Computed values

tetragonal PdNiSn₄ intermetallic (space group P4/mmm, #123) was studied in DFT-r2SCAN, where its a-axis lattice constant equals 4.489 angstrom, its length of lattice vector c equals 6.373 angstrom, its mass per unit volume equals 8.275 g cm⁻³, its avg. NN distance rNN equals 2.731 angstrom and its average distance d_avg from Pd to the 8 nearest atoms equals 2.786 angstrom.